At the DFT (r2SCAN) level, tetragonal Mo1 O6 Sc2 (P4_2/mnm) shows a self-trapped electron level depth of 1.28 eV, a stabilization energy due to electron self-trapping of 0.51 eV and a self-trapping energy of a metal- or metalloid-centered electron polaron of 0.51 eV.

According to DFT (r2SCAN), a tetragonal Cd1 Ge2 P4 Zn1(100) slab (I-4) has an E_ad (intact H2, r2SCAN) of -0.05 eV.